Computed values

formula; space group; case; measured; functional; remark; result
intermetallic TiAuAl; -; (11-20)-oriented slab, ~11 Å thick, outermost Al replaced by In; -; HSE06; -; computed bandgap 0.0 eV
NbIr; P4/mmm; Be substituting for Ir, 1 in 16; -; PBEsol; -; energy of substitution 1.2 eV
TiRhAs (titanium rhodium arsenide); F-43m; -; -; LDA; -; bulk modulus B 183 GPa
InGaAlAs3 (indium gallium aluminum arsenide); C2; -; -; HSE06; -; "computed max. energy gap near EF 1.371 eV; computed energy gap between occupied and unoccupied states 1.371 eV"
La8Al2Ge; C2/m; -; -; HSE06; -; average DOS within approximately ±0.4 eV of the Fermi level 0.794 states/eV per atom
ZrSn3S4Se4; C2/m; As on the S site (next to 3 Sn), on 1 of 8 sublattice sites; -; HSE06; doubtful: it includes the strain energy of another functional's geometry; energy of substitution 1.7 eV
CaPd4P2 (calcium palladium phosphide); P42/mnm; (001)-oriented surface, 9.2 Å thick; -; HISS; doubtful: it includes the strain energy of another functional's geometry; E_surf 1.3 J/m2
intermetallic Ru3CuAl4; P4/mmm; neutral O at an interstitial site, 32-atom simulation cell, with respect to the elemental phases; -; r²SCAN+D3(BJ)-ATM; -; E_f -1.0 eV
NbRh3; Pm-3m; (111) surface, 11.1 Å film; -; r²SCAN+SOC; -; average DOS within approximately ±0.2 eV of the Fermi level 0.847 states/eV per atom
BaAl2Si2; I4/mmm; -; -; SOGGA; -; average DOS within approximately ±0.2 eV of the Fermi level 0.254 states/eV per atom
FrScSe2; P63/mmc; As substituting for Se, 1 in 16; -; B1WC; -; "computed max. energy gap near EF 1.341 eV; computed energy gap between occupied and unoccupied states 0.000 eV; net μ_spin per cell 1 μB; largest on-site spin moment 0.265 μB"
InGaAlP3; Cmc21; -; -; r²SCAN; -; mh* (harmonic average over directions) 0.335 m_e
ordered Mg0.25Cd0.75Te; P-43m; S on the Te site, on 1 of 16 sublattice sites; -; HSE06; -; energy of substitution -0.3 eV
CaWO4 (calcium tungsten oxide); I41/a; Ba on the Ca site, doped with 25% barium; -; HISS; -; "computed max. energy gap near EF 6.736 eV; computed energy gap between occupied and unoccupied states 6.736 eV"
PuCl3; P63/m; -; -; HSE06; doubtful; "average DOS within approximately ±0.2 eV of the Fermi level 0.730 states/eV per atom; spin polarization near the Fermi level 100 %"
(100) ordered Cd0.8Zn0.2Te surface; I-4; 10.1 Å thick; Cd0.8Zn0.2Te (alloy, F-43m): optical gap = 1.57 eV (300 K, transmission cut-on energy, optical transmission); LDA; -; computed minimum vertical band gap 1.031 eV